crystal	space group	system	functional	remark	result
polar orthorhombic (Pca21) ZrO2 with Sn on 6.25% of the cation sites	-	(111) film at 0% biaxial strain, one quasi-random Zr30Sn2O64 cell, uniform polarization reversal with oxygen crossing the cation planes, through Pbcm	r²SCAN+rVV10	-	volume per cation site (at the transition state) 33.29 Å³; computed band gap (at the transition state) 4.33 eV
an SnS-type monolayer of SnGeTe2 (Ge and Te above, Sn and Te below)	-	relaxed from a polar start	HSE06 on r²SCAN+rVV10 geometries	not checked against measurements	in-plane 2D polarization 327 pC/m; electrostatic potential step (vacuum above minus below) -0.320 V; effective charge of a metal atom over its polar displacement 5.8 e
gaseous CrO2Cl	-	name: chlorodioxochromium	binary-encounter-Bethe (BEB) theory on Hartree-Fock orbitals with an ωB97M-V threshold	not checked against measurements; its ionization threshold is unsure	total electron-impact ionization cross section at 12 eV 0.0277 Å²
W_Hf defect near the amorphous HfO₂/1L WS₂ interface	-	at a depth of 2.2 Å in amorphous HfO₂ from interface 1, 7-fold coordinated by O	HSE06+D3(BJ)	one site in one model; not converged with the cell's size; its depth differs with its charge; this method missed its lab check	vertical level above valence band of monolayer WS2 (charge +1 to +2) 0.65 eV; relaxation energy after the vertical transition (charge +1 to +2) 1.11 eV; mass-weighted displacement ΔQ between the charge states (+2/+1) 3.2 amu^½ Å
homogeneous gas reaction in which WH₂Cl₃ and SiH₄ swap ligands to yield WH₃Cl₂ and SiH₃Cl	-	-	CCSD(T)//ωB97X-D3(BJ)	not checked against measurements; a structure keeps a stray imaginary mode; strong spin-orbit coupling is left out	reaction enthalpy at 298 K 19.9 kJ/mol
SiCl4 adsorbed on Si-terminated tetragonal MoSi2(112) precovered with 3.6 (Cp) per nm²	-	1.65 nm² cell	RPBE//rev-vdW-DF2	the same calculation in rev-vdW-DF2 missed its lab check on clean surfaces; the search may have missed a lower arrangement of the layer; the clean surface's cell may differ in width	change in adsorption energy from the clean surface (positive if weaker) 0.02 eV
amorphous In-Ga oxide (In:Ga = 1:2)	-	Ga atom (neighbours O at 1.85, 1.96, 2.03 and 2.04 Å; H at 1.75 Å; nearest metal Ga at 2.94 Å; 1.75 Å from the defect) at an O vacancy holding two H (charge +2; as one H on metal and a hydroxyl; the missing O was bonded to 1 In and 2 Ga; nearest metals Ga at 1.9 Å, In at 2.2 Å, Ga at 2.5 Å, Ga at 2.8 Å and Ga at 3.6 Å)	LAK ΔSCF on r²SCAN geometries	not checked against measurements; a learned potential made the glass; without the cell's charged background, about 0.2 eV higher per unit of positive charge	core-level Ga 2p binding-energy shift (relative to its element's mean in the defect-free film) 0.32 eV
amorphous gallium zinc oxide with an atomic Ga:Zn ratio of 5:1	-	Ga atom (bonded to 5 O; 3.28 Å from the defect) at an O vacancy with one H 2.9 Å away (charge -1; as H on metal; the missing O was bonded to 3 Ga; the metals nearest to the vacant site are Ga at 1.5 Å, Ga at 1.6 Å, Ga at 2.1 Å, Ga at 3.1 Å and Ga at 3.5 Å)	r²SCAN	such values missed their lab check; a learned potential made the glass; metals trap two of the electrons	quadrupole coupling C_Q of ⁷¹Ga 21.5 MHz; field-gradient asymmetry η 0.15
gallium(III) phosphide	-	(Mg_Ga–O_P) defect complex, charge -1, spin 1/2, about Cs symmetry, nucleus: Ga with 3 P at 2.36 to 2.38 Å, with the most spin	HSE06	the isotropic part lacks core polarization	isotropic ⁶⁹Ga hyperfine coupling a 1936 MHz; axial ⁶⁹Ga hyperfine coupling b (A∥ = a + 2b) 86.4 MHz
cubic boron nitride	F-43m	(C_N–Vac_N) defect complex, defect charge 0, Cs point symmetry	PBEsol at r²SCAN's lattice	-	mean distance from C to 3 B neighbours (for the defect's C) 1.541 Å
ferroelectric lithium tantalate	R3c	point defect Fe_Ta	DD-RSH-CAM	-	distance from the Fe atom to its nearest neighbour, O (charge +1) 1.93 Å; displacement of the Fe atom from the lattice site (charge +1) 0.30 Å; distance from the Fe atom to its nearest neighbour, O (charge 0) 1.93 Å; displacement of the Fe atom from the lattice site (charge 0) 0.24 Å; distance from the Fe atom to its nearest neighbour, O (charge -2) 1.96 Å; displacement of the Fe atom from the lattice site (charge -2) 0.00 Å
SiO₂(101) (α-cristobalite, 4.9 single silanols/nm²)	-	band of the Si-O stretch of OH bonded to Hf and Si (one mode per cell) at the reacting site before the step O-Hf(OMe)3* + H2S → O-Hf(OMe)2(SH)* + MeOH (earlier: Hf(OMe)4 monomer binds at O-H and loses OMe as MeOH), cell covering 1.6 square nanometres	r²SCAN+rVV10	not checked against measurements	infrared intensity (per cell, field normal to the surface) 59 km/mol
gaseous RuH(hfac)(CO)2⁻	-	doublet, anion of: dicarbonyl(hexafluoroacetylacetonato)hydridoruthenium	ωB97X-D3(BJ)	-	Hirshfeld spin population on the hexafluoroacetylacetonato ligand 0.98; Hirshfeld spin population on each carbonyl ligand 0.00
ordered Hf₀.₅Zr₀.₅O₂	Pc	(Mg_Hf–Vac_O) defect complex, O site, CN = 2 Hf + 1 Zr, ⟨d⟩ = 2.11 Å, M = 1 μB (q = -1) and 0 μB (q = -2), metastable geometry for q = -2	HSE06	-	mass-weighted displacement ΔQ between the charge states (-1/-2) 2.50 amu^½ Å; largest displacement of an atom between the charge states (-1/-2) 0.17 Å
parallel bilayer of GaSe-type AlTe sliding from AbbA BccB to AbbA CaaC stacking	-	stacking sequence read from the bottom up, capital letters denote anions	optB86b-vdW	not checked against measurements; sensitive to the choice of valence shells	interlayer binding energy 18.09 meV/Å²; sliding barrier 18.50 meV per unit cell; sliding barrier per area 1.283 meV/Å²; peak interlayer shear stress 275 MPa
zinc-blende SiGe	F-43m	Au on Si's site, an ordered alloy, net spin 0 μB at charge -1 and 1 μB at charge -2	DD-r²SCAN	the spin is unsure; the same atoms are lower as another defect; such barriers missed their lab check, and real ones can be far lower	classical capture barrier from the configuration-coordinate curves (electron capture at charge -1) 0.01 eV; Marcus capture barrier (electron capture at charge -1) 0.01 eV; Marcus capture barrier (hole capture at charge -2) 1.90 eV